Computed values

When C replacing As in Al3AgAs2Se2 in P-4m2, tetragonal (in the growth that favours it most) is calculated with r²SCAN with HSE06 band edges, the formation energy with Fermi level in mid gap is 1.53 eV.